{"compound": "Sn₃Co₂S₃", "space_group": "R3̄, No. 148", "method": "DFT (r2SCAN)", "elastic constant C15 [GPa]": 1.2}
{"compound": "Zn₂Pt₂Ca₃P₄", "space_group": "P3̄m1, No. 164", "method": "DFT (r2SCAN)", "DOS at the Fermi level [per eV per atom]": 0.23}
{"compound": "Ba3AlS4Br", "space_group": "Pnma", "method": "r²SCAN+rVV10", "B/G": 1.95, "P-wave velocity V_P [km s⁻¹]": 4.23, "shear-wave speed c_s [km s⁻¹]": 2.33, "average speed of sound [km s⁻¹]": 2.60, "Debye temperature θ_D [K]": 255, "glass limit of κ_lat [W m⁻¹ K⁻¹]": 0.54}
{"compound": "PuBaK₂O₄", "space_group": "P2/m, No. 10", "method": "DFT (r2SCAN)", "magnitude of the spin contribution to the plutonium magnetic moment in the presence of SOC [Bohr magnetons]": 3.35}
{"compound": "NbDySr₂O₆", "space_group": "P2₁/c, No. 14", "method": "DFT (r2SCAN)", "magnitude of the Nb quadrupole coupling constant [MHz]": 10.6, "position of the highest-frequency peak in the niobium NQR spectrum [MHz]": 1.69}
{"compound": "Ba2MnTe3", "space_group": "Cmcm", "method": "r²SCAN+rVV10", "Mn-site V_zz [×10²¹ V/m²]": -2.59, "asymmetry parameter of the electric field gradient at Mn": 0.47, "magnitude of the Mn quadrupole coupling constant [MHz]": 20.7, "position of the highest-frequency peak in the manganese NQR spectrum [MHz]": 5.97}
{"compound": "V₂UO₈", "space_group": "Pnma, No. 62", "method": "DFT (r2SCAN)", "6d orbital population per U atom (occupied states)": 1.6, "centroid of the occupied U 6d PDOS (E_VBM = 0) [eV]": -3.12, "5f orbital population per U atom (occupied states)": 2.6, "centroid of the occupied U 5f PDOS (E_VBM = 0) [eV]": -1.68, "3d orbital population per V atom (occupied states)": 2.9, "centroid of the occupied V 3d PDOS (E_VBM = 0) [eV]": -3.23}
{"compound": "UCr₂Tl₂Se₆", "space_group": "C2/m, No. 12", "method": "r²SCAN+rVV10", "saturation magnetisation μ_0M_s [T]": 0.32}
{"compound": "FeBiRa₂O₆", "space_group": "Fm3̄m, No. 225", "method": "hybrid DFT (HSE06)", "theoretical energy gap [eV]": 0.89}
{"compound": "ULa₃Tl₃S₈", "space_group": "R3̄m, No. 166", "method": "r²SCAN+rVV10", "effective mass of holes in the a–b plane [m₀]": 10, "m_h* along c [m₀]": 9.8}
{"compound": "NpKCs₂O₅", "space_group": "Immm, No. 71", "method": "r²SCAN shifted to the HSE06 gap", "n (E ∥ a, λ = 589 nm)": 1.92, "refractive index n along [010] at λ = 589 nm": 1.91, "refractive index along the c axis at 589 nm": 1.94}
{"compound": "TiH₂Br₃", "space_group": "P6₃/mmc, No. 194", "method": "r²SCAN+U+rVV10", "spacing between the uppermost valence band and the next one of like spin [eV]": 0.00}